* samarium (P63/mmc, #194): PBE density 6.466 g/cm³, mean distance to the nearest neighbour 3.771 Å, lattice constant a 3.817 Å, lattice constant c 6.120 Å, mean distance from the Sm site to its 12 nearest neighbours 3.794 Å; vs measured: density = 7.353 g/cm³ (β, hcp, 723 K, phase stabilised by impurities), a = 3.663, c = 5.845 Å (β (hcp), high-temperature phase, above 734 C)
* GeCTe4 (C2): PBE volume 35.6 Å³/atom
* GeSi3C3Sn (Pm), +1.5% uniaxial strain along [001]: r2SCAN lattice constant a 5.917 Å, lattice constant b 3.351 Å, lattice constant c 11.41 Å, density 4.574 g/cm³, mean distance to the nearest neighbour 1.987 Å, shortest distance from Si to its first shell of neighbours 1.864 Å
* Hf2TiSe4Te2 (P3m1), +0.8% biaxial strain in the (0001) plane: PBE+D3(BJ) (remark: doubtful) density of states within about 0.2 eV of the Fermi level 0.237 states/eV per atom
* MoS4Ta, 2D sheet: LDA density of states within about 0.2 eV of the Fermi level 0.445 states/eV per atom
* tungsten(VI) dichloride dioxide (Pmc21, #26), ε = -3% along [100], all other strain components zero: rev-vdW-DF2 (remark: doubtful) mean electron effective mass 0.66 m_e
* AlAs4Ga3 (I-42m, #121), ε_biax = +1% in the (100) plane: r2SCAN energy relative to the unstrained cell 1.604 meV/atom, mean in-plane stress, positive in tension 1.170 GPa
* AuNa2NbO4 (P-6m2, #187): PBE density of states within about 0.2 eV of the Fermi level 0.161 states/eV per atom
* Li2TaNbO6 (R3), +3% uniaxial strain along [1-100]: HSE06@PBE calculated band gap 5.34 eV
* hexagonal lanthanum oxysulfide, strained +6.75% in shear between [11-20] and [1-100]: PBE (remark: without LO-TO splitting) highest zone-center phonon frequency 395 cm-1
* CdCl4Mg (P2/m, #10): LDA calculated smallest direct gap 3.487 eV
* RbBSe3 (P21/c), +1.6% biaxial strain in the (100) plane: PBE0@PBE calculated smallest direct gap 3.382 eV